Simulation summary

Compound	Symmetry	Functional	Average distance from the Sc site to its 7 nearest neighbors [Å]
ScS2	C2/m	DFT-HSE06	2.653